With rVV10, we obtain for ZrTiTe₄ (C2/m, monoclinic) (uniaxial strain ∥ [100]: -1.2%) a lattice parameter along the a axis of 14.79 angstrom, a cell parameter along the b axis of 3.922 angstrom, a unit-cell parameter c of 6.828 angstrom, a density ρ of 6.087 g/cm³, an average nearest-neighbour interatomic distance of 2.843 angstrom and a minimum distance from Zr to its nearest neighbors of 2.909 angstrom. Calculations on HfTiO₄ (hafnium titanate) (I4₁md, tetragonal) with PET-OMat-S (machine-learned potential) (remark: without LO-TO splitting) yield a top zone-centre optical mode of 780 cm⁻¹. Calculations on Y₄Au₃Li (P4/mmm, tetragonal) (+2.4% equibiaxial strain in (001)) with PBEsol yield a mean atomic volume of 23.5 A^3/atom. With HSE06, we obtain for In4P3Sb (Pmm2) a calculated energy band gap of 0.57 eV. Calculations on SrCaZr₂N₄ (P4mm, tetragonal) with PBEsol yield an enthalpy of formation of -1.43 eV per atom. With r2SCAN+rVV10, we obtain for MgHf₂Au₃ (P4/mmm, tetragonal) an enthalpy of formation of -0.50 eV per atom. With HSEsol, we obtain for Pt₅Sn (P6̄2m, hexagonal) a DOS near EF (about ±0.2 eV) of 0.466 states/eV per atom, a Voigt–Reuss–Hill shear modulus of 49.02 GPa, a Young's modulus E in the Hill approximation of 138.4 GPa, a C11 of 358.3 GPa, a C12 of 233.6 GPa and a C13 of 201.8 GPa. Calculations on PdO₂ (palladium dioxide) (Pa3̄, cubic) with HSE06 yield a calculated energy band gap of 0.00 eV. With PET-MAD-S 1.6 (machine-learned potential), we obtain for YZr₂N₃ (I4/mmm, tetragonal) a mean atomic volume of 12.9 A^3/atom. Calculations on RbC (P-62m) with DSH yield a calculated smallest valence-to-conduction band gap at the same k-point of 6.855 eV. With rVV10, we obtain for CrFe₂I₆ (C2/m, monoclinic) an enthalpy of formation of -0.49 eV per atom. With PET-OMat-S (machine-learned potential), we obtain for Y₂Cu₃Si (R3̄m, rhombohedral) an enthalpy of formation of -0.34 eV per atom. With PBEsol, we obtain for Ga₂Al₃N₃As₂ (Imm2, orthorhombic) a lowest zone-center optical phonon frequency (negative if imaginary) of 85.04 cm⁻¹. With r2SCAN, we obtain for ScCu₄In (F4̄3m, cubic) (uniaxial strain ∥ [001]: +2.4%) (remark: without LO-TO splitting) a top zone-centre optical mode of 299 cm⁻¹. With PBEsol, we obtain for W3As4 (I4/mmm) a density ρ of 12.81 g/cm³, an average nearest-neighbour interatomic distance of 2.612 angstrom, a lattice parameter along the a axis of 3.266 angstrom, a unit-cell parameter c of 20.68 angstrom and an avg. 1NN shell distance (As site) of 2.881 angstrom. Calculations on Ta₅Pd₂ (I4/mmm, tetragonal) (+0.8% equibiaxial strain in (001)) with LDA yield a DOS near EF (about ±0.2 eV) of 0.846 states/eV per atom.